Calculated properties

hcp ruthenium (space group P6_3/mmc, hexagonal), uniaxial [11-20] strain of -0.75% | HSE06 | calculated band gap: 0.00 eV; vs expt.: unstrained Ru (hexagonal, P63/mmc): band gap = 0 eV (a metal, no gap)
Cu2HgS2SnTe2 (space group C2, monoclinic) | PET-OMat-S (machine-learned potential) | lowest optical phonon at the zone centre (negative if imaginary): 38.65 cm⁻¹
PtNiGe2 (platinum nickel germanide) (space group Pm, monoclinic), -2.4% (100) biaxial strain | PBEsol | density of states within about 0.4 eV of the Fermi level: 0.331 states/eV per atom | energy relative to the unstrained cell: 13.05 meV/atom | mean in-plane stress, positive in tension: -5.918 GPa
intermetallic Ni2Pd2Cu (space group Cmcm, orthorhombic) | HSE06 (remark: doubtful: the cell isn't fully relaxed) | volume: 13.3 Å³/atom
CdPb6STe6 (space group R3m, rhombohedral), -1% (0001) biaxial strain | r²SCAN | lattice constant a: 4.474 Å | lattice constant c: 78.18 Å | density: 7.915 g/cm³ | mean distance to the nearest neighbour: 3.155 Å | shortest distance from Cd to its first shell of neighbours: 3.068 Å | longest distance from Cd to its first shell of neighbours: 3.073 Å
GaAlS3 (space group Cmc21), -0.75% biaxial strain in the (010) plane | rev-vdW-DF2 | energy relative to the unstrained cell: 1.365 meV/atom | mean in-plane stress, positive in tension: -1.375 GPa
MoNi3 (space group R-3m) | PBEsol | density of states within about 0.2 eV of the Fermi level: 1.557 states/eV per atom | mean Fermi velocity: 2.419 10⁵ m/s | spin polarisation near the Fermi level: -26.92 % | shear modulus (Hill average): 62.69 GPa | Young's modulus (Hill average): 172.3 GPa | elastic constant C11: 326.6 GPa
Cl4H2Sn2 (space group P2_1/c, monoclinic) | r²SCAN+D3(BJ) | density: 3.137 g/cm³ | mean distance to the nearest neighbour: 2.021 Å | lattice constant a: 7.566 Å | lattice constant b: 6.233 Å | lattice constant c: 8.937 Å | β of the conventional cell: 106.7 °